DFT results

With r2SCAN meta-GGA, we obtain for N8 Si1 Ti7 (Fm-3m) a plasma frequency ωp of 5.4 eV, an rms Fermi velocity of 0.46 ×10⁶ m/s, a Fermi-level density of states g(EF) summed over spin of 0.48 per eV per atom, an Eliashberg coupling constant λ of 0.80, an electron-phonon coupling parameter for transport of 0.98 and a phonon energy ħω where cumulative λtr(ω) reaches λtr/2 of 25 meV. With HSE06 + spin-orbit coupling, we obtain for mobile electrons in Ba1 Ga2 S6 Si1 (P1) a S (300 K, doping 1e+18 cm⁻³) of -406 μV/K, a S (300 K, doping 1e+19 cm⁻³) of -216 μV/K, a S (300 K, doping 1e+20 cm⁻³) of -76 μV/K and a S (300 K, doping 1e+21 cm⁻³) of -41 μV/K. Calculations on As1 Se3 Si1 (R-3) (at 300 K) with r2SCAN+rVV10 yield a lattice thermal conductivity along the a axis of 2.5 W/m-K, a lattice thermal conductivity along the b axis of 2.5 W/m-K and a c-axis lattice thermal conductivity of 0.39 W/m-K. Calculations on holes in CsAl(NH2)4 (P4/n) with r2SCAN + spin-orbit coupling (remark: The holes are so heavy that they may hop rather than move in bands, which the calculation assumes) yield a max. power factor/τ (T = 300 K) of 13 ×10¹⁰ W/(m K² s), a max. power factor/τ (T = 600 K) of 15 ×10¹⁰ W/(m K² s) and a max. power factor/τ (T = 900 K) of 13 ×10¹⁰ W/(m K² s). Calculations on Cu1 In1 Pt2 (P4/mmm) with r2SCAN meta-GGA yield a maximum phonon wavenumber of 217 cm⁻¹, a mean vibrational frequency of 124 cm⁻¹, a Debye temperature θD from the average phonon frequency of 237 K, a largest frequency gap in the phonon band structure of 0 cm⁻¹, a phonon zero-point energy EZP of 23.0 meV atom⁻¹ and a gravimetric heat capacity at constant volume (298 K) of 0.170 J/g·K. Calculations on mobile electrons in B4 Dy1 Mo1 (Pbam) with r2SCAN + spin-orbit coupling (remark: The undoped crystal's own electrons and holes change the coefficient by 10 μV/K or more up to 10¹⁸ per cm³ at 300 K, up to 10²⁰ at 600 K and up to 10²⁰ at 900 K, and the second set's often at heavier doping and lower temperature too. Those values hang on the gap, and on giving electrons and holes the same relaxation time. r2SCAN usually makes a gap too narrow. In the DFT code and without spin-orbit coupling, HSE06 gives these bands a gap of 0.49 eV) yield a S (900 K, doping 1e+18 cm⁻³) of -15 μV/K, a S (900 K, doping 1e+19 cm⁻³) of -38 μV/K, a S (900 K, doping 1e+20 cm⁻³) of -196 μV/K and a S (900 K, doping 1e+21 cm⁻³) of -162 μV/K. Calculations on calcium cyanate (R3c) with r2SCAN meta-GGA yield a ΔEf of -1.4 eV/atom. With r2SCAN meta-GGA, we obtain for In1 Rh1 Ru1 Sc1 (Pmmm) a plasma frequency ωp of 4.7 eV, an rms Fermi velocity of 0.55 ×10⁶ m/s, an Allen–Dynes logarithmically averaged phonon energy of 16 meV, a root-mean-square phonon energy ħω_2 weighted by electron–phonon coupling of 19 meV, an EPC constant λ × second moment of the phonon energy ⟨ω²⟩ of 57 meV² and a phonon energy ħω where cumulative λ(ω) reaches λ/2 of 16 meV. Calculations on mobile electrons in melilite-type Ba2ZnGe2O7 with HSE06 + spin-orbit coupling yield a S (900 K, doping 1e+18 cm⁻³) of -517 μV/K, a S (900 K, doping 1e+19 cm⁻³) of -321 μV/K and a S (900 K, doping 1e+20 cm⁻³) of -143 μV/K. Calculations on Cr2 F6 Sr1 (C2/m) with r2SCAN+U yield a gravimetric heat capacity at constant volume (298 K) of 0.641 J/g·K. With r2SCAN meta-GGA, we obtain for NbMnP (Pnma) a slope of ω(P) for the highest-energy phonon of 3.3 cm-1/GPa, a mode Grüneisen parameter γ of the highest optical phonon of 1.49, a minimum mode Grüneisen parameter for frequencies at or above 50 cm-1 of 1.28 and a bulk modulus B of 181 GPa. Calculations on hole carriers in Ag2 F8 Pd1 Sn1 (P-1) with HSE06 + spin-orbit coupling (remark: The holes are so heavy that they may hop rather than move in bands, which the calculation assumes) yield a S (600 K, doping 1e+18 cm⁻³) of 811 μV/K, a S (600 K, doping 1e+19 cm⁻³) of 612 μV/K, a S (600 K, doping 1e+20 cm⁻³) of 414 μV/K and a S (600 K, doping 1e+21 cm⁻³) of 213 μV/K. Calculations on MgZn2TeO6 (C2/c) with r2SCAN meta-GGA yield a gravimetric heat capacity at constant volume (298 K) of 0.488 J/g·K. Calculations on mobile electrons in Ge5 Si11 (P1) with HSE06 + spin-orbit coupling yield a S (600 K, doping 1e+18 cm⁻³) of -586 μV/K, a S (600 K, doping 1e+19 cm⁻³) of -388 μV/K, a S (600 K, doping 1e+20 cm⁻³) of -199 μV/K and a S (600 K, doping 1e+21 cm⁻³) of -67 μV/K. Calculations on As1 Mg1 P1 Si1 (Cc) with r2SCAN meta-GGA yield a slope of ω(P) for the highest-energy phonon of 9.0 cm-1/GPa, a mode Grüneisen parameter γ of the highest optical phonon of 1.37, a minimum mode Grüneisen parameter for frequencies at or above 50 cm-1 of -1.2 and a bulk modulus B of 71 GPa. With HSE06 hybrid DFT, we obtain for Co1 O6 Rh1 Sr1 (P1) an electronic contribution to the dielectric constant of 9.15, an optical index n of 3.02, a birefringence magnitude of 1.536, a normal-incidence reflectivity from ε∞ of 0.253 and an electronic polarisability of 20.4 Å³ per formula unit. Calculations on the vanadium 2p core state in α-copper pyrovanadate (reference: vanadium, in space group 229) with r2SCAN meta-GGA yield a binding energy EB (E_VBM = 0) of 514.53 eV, a core-level shift (CLS) of 2.43 eV, an initial-state CLS of 0.94 eV and a final-state screening contribution to the chemical shift of 1.49 eV. Calculations on CdAl4As4S (R3m) (at 300 K) with r2SCAN meta-GGA yield a frequency at 50% cumulative lattice thermal conductivity of 76 cm⁻¹ and a frequency at 90% cumulative lattice thermal conductivity of 130 cm⁻¹. With r2SCAN meta-GGA, we obtain for ZnSe2O5 (Pbcn) a shortest Se–O bond length of 1.67 Å and a shortest Zn–O bond length of 2.08 Å. Calculations on hole carriers in lanthanum fluoride (P-3c1) with HSE06 + spin-orbit coupling yield a S (900 K, doping 1e+18 cm⁻³) of 809 μV/K, a S (900 K, doping 1e+19 cm⁻³) of 611 μV/K, a S (900 K, doping 1e+20 cm⁻³) of 413 μV/K and a S (900 K, doping 1e+21 cm⁻³) of 224 μV/K. With r2SCAN + spin-orbit coupling, we obtain for mobile electrons in Cd1 Ge1 In2 N4 (I-42m) (remark: The undoped crystal's own electrons and holes change the coefficient by 10 μV/K or more up to 10¹⁸ per cm³ at 600 K and up to 10¹⁸ at 900 K, and the second set's often at heavier doping and lower temperature too. Those values hang on the gap, and on giving electrons and holes the same relaxation time. r2SCAN usually makes a gap too narrow. HSE06 gives these bands a gap of 1.16 eV) a S (900 K, doping 1e+18 cm⁻³) of -185 μV/K and a S (900 K, doping 1e+19 cm⁻³) of -146 μV/K. Calculations on Gd1 O16 V4 Y3 (C222) with r2SCAN meta-GGA yield a one-dimensional r.m.s. amplitude of vibration of gadolinium atoms at 0 K of 0.031 Å, a one-dimensional r.m.s. amplitude of vibration of yttrium atoms at 0 K of 0.035 Å, a one-dimensional r.m.s. amplitude of vibration of vanadium atoms at 0 K of 0.037 Å and a one-dimensional r.m.s. amplitude of vibration of oxygen atoms at 0 K of 0.061 Å. Calculations on potassium nickel(IV) periodate (P312) (at 300 K) with r2SCAN meta-GGA yield a frequency ω at which the normalized cumulative κL of 100 nm grains reaches 50% of 95 cm⁻¹ and a frequency ω at which the normalized cumulative κL of 100 nm grains reaches 90% of 319 cm⁻¹. With r2SCAN+rVV10 and r2SCAN, we obtain for thallium arsenic selenide (R3m) an electron Fröhlich coupling constant of 0.975, an electron polaron binding energy of 13 meV, a conduction-band polaron mass of 0.36 m_0, a hole Fröhlich coupling constant of 1.25, a binding energy of the hole polaron of 16 meV and a hole polaron effective mass of 0.62 m_0.